First-principles data

compound  space group  theory  remark  top optical phonon [cm-1]
Al2Cu3Au  I4_1/amd, no. 141  PET-OMat-S (machine-learned potential)  without LO-TO splitting  308
Ga2ZnIr3  P4/mmm, no. 123  PBEsol  without LO-TO splitting  257
Al4AgCo2  R-3m, no. 166  MACE-MPA-0 (machine-learned potential)  without LO-TO splitting  299
Nb2TaHfC4  R3m, no. 160  PET-MAD-S 1.6 (machine-learned potential)  without LO-TO splitting  647